When an As dangling bond (backed by two Ga and one Al) with added H near the interface of Al2O3 on As-terminated GaAs(001) (1.0 Å into the GaAs from interface 2, the lower As-terminated (001) face of GaAs against Al2O3) is calculated with TASK (remark: one site in one model; one charge is only metastable; a lower structure may be missing; a nearby site is lower; a lower state of another sort isn't counted; the same calculation in HSE06 missed its lab check), the E(+1/0) − EV, with EV of GaAs is -0.84 eV.